- WSi2 (I4/mmm), C11b structure, under a constant hydrostatic tension of 2 GPa, in tension along [100], other stresses relaxed, stress and strain counted from the hydrostatic state: PBEsol σ_true (tension, ε = 1%) 3.84 GPa, σ_true (tension, ε = 2.5%) 9.17 GPa, σ_true (tension, ε = 5%) 17.1 GPa, σ_true (tension, ε = 7.5%) 23.8 GPa, σ_true (tension, ε = 10%) 29.4 GPa, σ_true (tension, ε = 12.5%) 34.0 GPa
- hydroxylated m-HfO2(-111) with 2.3 terminal and 2.3 bridging OH groups per nm², band of the Hf-Cl stretch of Cl bonded to Hf (mixed with the skeletal bend at Hf bonded to three Cl and three O; skeletal bend at Hf bonded to Cl and six O; one mode per cell) at the reacting site before the step O-HfCl3* + H2O → O-HfCl2(OH)* + HCl (earlier: HfCl4 binds at O-H and loses Cl as HCl), 1.3 nm² cell: PBEsol (remark: not checked against measurements; less sure, as it couples to atoms that were held) surface-normal component of the infrared intensity per cell 8.0 km/mol
- gas-phase EI fragmentation MoHCl3 + e⁻ → [MoCl3]⁺ + H + 2e⁻: PBE0-D3(BJ)//ωB97X-D3(BJ) (remark: not checked against measurements) thermodynamic energy threshold E_thr at 0 K 11.29 eV
- gas-phase Ga(SiH3)2 fragmentation yielding Ga(SiH3) and SiH3: CCSD(T)//ωB97X-D3(BJ) (remark: not checked against measurements) energy required to break the bond at T = 0 K 1.41 eV